Computed values

Q: What does DFT (PBE) give for AlRhTa2O8 (space group Imm2) (remark: doubtful: it includes the strain energy of another functional's geometry)?
A: The energy of mixing from RhTaO4 and AlTaO4 in the I41md structure is 7.893 meV/atom.